Computed values

* freestanding (-111)-oriented monoclinic ZrO2 (P21/c) thin film with a thickness of 6 cation layers, bare, 1 Al_Zr + 1 F_O per 44 Å² cell, dopants in the second cation layer: r2SCAN+rVV10 (remark: not checked against measurements) ECN_av(Al) 5.1, average bond length around aluminum 1.911 Å, average Bader effective charge of Al 2.52 e, average number of cations coordinated to F 3, average bond length around fluorine 2.270 Å, average Bader effective charge of F -0.83 e
* freestanding (111)-oriented monoclinic HfO2 (P21/c) thin film with a thickness of 6 cation layers, unpassivated, 1 Al on Hf sites plus 1 interstitial H per 49 Å² surface cell, dopants in the top cation layer: r2SCAN+rVV10 (remark: not checked against measurements) ECN_av(Al) 4.8, average bond length around aluminum 1.889 Å, average Bader effective charge of Al 2.50 e, nearest Al–H separation 2.62 Å, mean change in the vectors of bonds distant from the dopant sites 0.01 Å